Calculated properties

## Pt2CrTiO6 in C2/m, monoclinic
r²SCAN+U results
density ρ: 9.02 g/cc
E_hull (compound itself excluded from the hull): 38 meV per atom
density of states at the Fermi energy: 0.12 per eV per atom

## ScMn3P3 in Cm
r²SCAN+rVV10 results
density ρ: 4.78 g/cc
E_hull (compound itself excluded from the hull): 46 meV per atom
crystal binding energy relative to isolated atoms: 4.47 eV atom⁻¹
density of states at the Fermi energy: 0.34 per eV per atom